DFT results

crystal  symmetry  case  functional  remark  result
wurtzite aluminium nitride  P6₃mc  molybdenum substituting for aluminum (Mo(Al)), charge 0, spin 1/2, about Cs symmetry, nucleus: Al with 4 N at 1.87 to 1.91 Å, 3.3 Å from the atom with the most spin, mean of 2 alike  DD-PBE0 on HSE06 geometries  the ground state is unsure; the sign means little, as η is near 1  e²qQ/h of ²⁷Al -3.13 MHz
α-Al2O3  R-3c  C on Al's site next to Cl on O's site, charge +1, spin 1/2, about C1 symmetry, nucleus: Al with 6 O at 1.81 to 2.04 Å, 3.03 Å from the atom with the most spin  r2SCAN on HSE06 geometries  -  e²qQ/h of ²⁷Al 3.60 MHz; integrated spin magnetization in the atom's Voronoi volume 0.008 electrons